| formula | space group | case | functional | N(E) within ~0.4 eV of E$_{F}$ [states/eV per atom] |
|---|---|---|---|---|
| tetragonal Pt$_{6}$PbAl | P4/mmm | - | GGA-PBEsol | 0.473 |
| tetragonal CrCuAl | P4/nmm | Ga replacing Al (GaAl), site fraction 1/8 | HISS | 0.247 |